Calculated properties

According to r2SCAN+rVV10, C16H28N10NiO10 (space group P-1, #2) has a splitting between the top valence band and the next same-spin band of 0.35 eV and a separation of the valence-band edges of the two spin channels of 0.11 eV.
According to r2SCAN+U, CsVHP3O10 (space group C2/c, #15) has a splitting between the top valence band and the next same-spin band of 0.11 eV.